Computed values

Task: estimate the PET-MAD-S 1.6 (machine-learned potential) result for Al3In2Sb5 in I-4m2.
Answer: bulk modulus B_0 47 GPa

Q: What does AM05 give for a neutral vacancy on the Se sublattice (site 2 of 3) in Pb7Se6Te in P-1 (vs. pure elements, 28 atoms/cell) (remark: doubtful: it includes the strain energy of another functional's geometry)?
A: The formation energy E_f is 2.5 eV.

Task: estimate the r²SCAN+D3(BJ) result for a neutral vacancy on the As sublattice (site 2 of 2) in AsTi2 in P31m (54-atom host supercell).
Answer: near-Fermi-level density of states (DOS, window half-width ≈ 0.4 eV) 0.769 states/eV per atom

Q: What does r2SCAN give for AgIn in P6/mmm?
A: The near-Fermi-level density of states (DOS, window half-width ≈ 0.4 eV) is 0.339 states/eV per atom.

Task: estimate the HSE06 result for the (001) face of Hf2MgS4 in C2/m (16.4 Å thick film).
Answer: computed VBM–CBM gap 0.0 eV

Q: What does rMGGAC give for an ultrathin sheet of SbSe2 in C2/m (2-layer slab)?
A: The computed E_g^dir is 1.942 eV.

Task: estimate the HSE12s result for an ultrathin sheet of Cl2O2W in Cc (2-layer slab).
Answer: electron affinity 5.8 eV

Task: estimate the vdW-DF-cx result for an ultrathin sheet of Te2W in P-6m2 (3-layer slab) (remark: doubtful).
Answer: ionization potential (IP) 4.7 eV

Q: What does r²SCAN+D3(BJ) give for a neutral vacancy on the Te sublattice in Cl3RhTe6 in R-3c (40-atom host supercell)?
A: The computed maximum gap around the Fermi energy is 1.149 eV and the computed HOMO-LUMO energy gap ΔE_HL is 1.149 eV.

Task: estimate the r2SCAN result for a S-on-P substitution in P3Ti4 in I-43d (1 out of 12).
Answer: near-Fermi-level density of states (DOS, window half-width ≈ 0.4 eV) 0.690 states/eV per atom

Task: estimate the PBEsol result for the neutral He interstitial in CsF5Pd2 in C2/m (32-atom host supercell) (remark: doubtful: it relaxed to a cell whose proportions differ from the given one's by over 8%).
Answer: near-Fermi-level density of states (DOS, window half-width ≈ 0.4 eV) 0.406 states/eV per atom

Q: What does LDA give for the (001) face of O7P2Zr in Pnnm (5.4 Å thick film)?
A: The ionization potential (IP) is 8.8 eV.

Task: estimate the PBEsol result for a Ga-on-Co substitution (site 1 of 2) in Co3Fe5 in P4/mmm (1 out of 12).
Answer: near-Fermi-level density of states (DOS, window half-width ≈ 0.4 eV) 0.735 states/eV per atom, DOS spin polarization near E_F -38.77 %, total spin magnetic moment of the cell 69.9 μ_B and largest single-site spin moment (m_max) 2.691 μ_B

Task: estimate the PET-OMat-S (machine-learned potential) result for a neutral vacancy on the Ni sublattice (site 1 of 5) in GaNi14Ta in P4/mmm (vs. pure elements, 32 atoms/cell).
Answer: formation energy E_f 1.5 eV

Q: What does HSE06 give for InPbRh3S2 in R-3m?
A: The near-Fermi-level density of states (DOS, window half-width ≈ 0.4 eV) is 0.207 states/eV per atom.

Task: estimate the LDA result for a thin (100)-oriented layer of MnNSiY (thickness: approx. 7 Å, indexing: ordered cell, substitution: Co for outermost Mn).
Answer: WF 3.9 eV

Task: estimate the r2SCAN result for a neutral vacancy on the Se sublattice in GeScSe in P4/nmm (vs. pure elements, 24 atoms/cell).
Answer: formation energy E_f 2.3 eV

Task: estimate the r2SCAN result for Ga substituting for Si in Y2RuFeSi2 in P-4m2 (1 in 8).
Answer: substitution energy 0.9 eV

Q: What does r²SCAN+D3(BJ) give for a sheet of PdSe6I2 in P-1 (3 layers)?
A: The cleavage energy is 0.4 J/m^2.

Task: estimate the r2SCAN result for a Sc-on-Nb substitution in Au3NbZr4 in P4/mmm (1 out of 4).
Answer: substitution energy 0.3 eV

Q: What does r²SCAN+SOC give for a Pd-on-Ag substitution in Ag2Au2Sr in I4/mmm (1 out of 10)?
A: The substitution energy is -0.3 eV.

Experimentally, GeTe (R3m) has an optical gap of 0.8 eV (crystalline, approximate absorption edge, probably Burstein-shifted above the true gap).
Task: estimate the r²SCANh result for rhombohedral GeTe.
Answer: computed maximum gap around the Fermi energy 0.897 eV and computed HOMO-LUMO energy gap ΔE_HL 0.897 eV

Task: estimate the r2SCAN result for Ga substituting for Si (site 1 of 3) in Nb2W3Si3C8 in P3m1 (16.7% Ga).
Answer: near-Fermi-level density of states (DOS, window half-width ≈ 0.4 eV) 0.417 states/eV per atom

Q: What does HSE06 give for a Sb-on-Si substitution in B2Rh5Sc2Si in P4/mbm (1 out of 4)?
A: The near-Fermi-level density of states (DOS, window half-width ≈ 0.4 eV) is 0.176 states/eV per atom.

Q: What does PBEsol give for Mn3Fe3Pt2Ni4 in P2/m?
A: The near-Fermi-level density of states (DOS, window half-width ≈ 0.4 eV) is 0.949 states/eV per atom, the DOS spin polarization near E_F is -16.17 % and the largest single-site spin moment (m_max) is 3.095 μ_B.

Task: estimate the HSE06 result for HgS2Se2Zn3 in P3m1.
Answer: unit cell dimension a 4.006 Å and lattice constant c 26.45 Å

Q: What does HSE06 give for Ta8Zn in I4/mmm?
A: The computed VBM–CBM gap is 0.0 eV.

Q: What does HISS give for an ultrathin sheet of Sb5ScSe6Te3 in Cm (2-layer slab)?
A: The computed VBM–CBM gap is 0.6 eV.

Q: What does PBEsol+D3 give for the (110) face of cubic AlCs2F6Na (12.1 Å thick film)?
A: The electron affinity is 1.1 eV.

Task: estimate the TASK result for the (100) face of Ge2Ru2Sr in I4/mmm (8.6 Å thick film).
Answer: WF 3.6 eV

Q: What does r²SCAN-L give for famatinite-type As4GaIn3?
A: The computed HOMO-LUMO energy gap ΔE_HL is 0.024 eV.

Q: What does LDA give for a Bi-on-vanadium substitution in MgO3V in Cmcm (1 out of 8)?
A: The computed maximum gap around the Fermi energy is 1.507 eV and the computed HOMO-LUMO energy gap ΔE_HL is 0.059 eV.